AgKH3 (I4/mmm) by r2SCAN → volume 13.6 Å³ per atom
B3PAsSb (P3m1), P = 8 GPa by HSE06 → calculated smallest direct gap 2.560 eV
infinite-layer CuSrO2, (001) biaxial strain, ε = -0.8% by LAK → density of states within about 0.2 eV of the Fermi level 0.170 states/eV per atom, mean Fermi velocity 7.006 10⁵ m/s
WV4Zr (F-43m) by optB88-vdW → density of states within about 0.2 eV of the Fermi level 1.463 states/eV per atom
CoCs2Cl6 (Fm-3m) by LDA+U → density of states within about 0.4 eV of the Fermi level 1.646 states/eV per atom, spin polarisation near the Fermi level -9.58 %, largest spin moment on one atom 0.051 μB
cubic perovskite SrFeO3 (Pm-3m) by HSE06 → lowest optical phonon at the zone centre (negative if imaginary) 161.9 cm⁻¹
Au2Pt2Mo (P-3m1), uniaxial strain ε = -1% along [1-100] by vdW-DF3-opt1 → density of states within about 0.2 eV of the Fermi level 0.861 states/eV per atom, energy relative to the unstrained cell 0.928 meV/atom, uniaxial stress, positive in tension -1.292 GPa
SnFeMnNb (F-43m) by HSE06 → elastic constant C44 145.5 GPa, Poisson's ratio (Hill average) 0.240, longitudinal speed of sound in a polycrystal 6.588 km/s, transverse speed of sound in a polycrystal 3.854 km/s, elastic Debye temperature 527.6 K
Ga2In2AsP2Sb (P2), (100) biaxial strain, ε = -1% by HISS → calculated smallest direct gap 1.037 eV, energy relative to the unstrained cell 1.806 meV/atom, mean in-plane stress, positive in tension -1.166 GPa
Co3Rh3MoTi (P-4m2) by BLYP → formation energy -0.26 eV per atom
Ge2N2O (Cmc21), (001) biaxial strain, ε = +0.8% by PBEsol → lowest optical phonon at the zone centre (negative if imaginary) 137.0 cm⁻¹, mean electronic relative permittivity 4.157, long-wavelength refractive index (mean over directions) 2.039; vs experiment: Ge2N2O (phase not stated): refractive index = 1.8 (film, GeO2 layer nitrided by long ammonia anneal)
Ir2HfAl (Fm-3m), lattice fixed to that of MgHfIr2 by AM05 → density of states within about 0.2 eV of the Fermi level 0.900 states/eV per atom, mean Fermi velocity 3.085 10⁵ m/s